formula & symmetry & functional & result \\
\hline
monoclinic Cs2TlScF6 & P2_1/c & HSE & calculated E_g^dir 6.65 eV \\
cubic CaYCdIn & F-43m & r²SCAN & modulus of elasticity in shear 29 GPa; E 73 GPa \\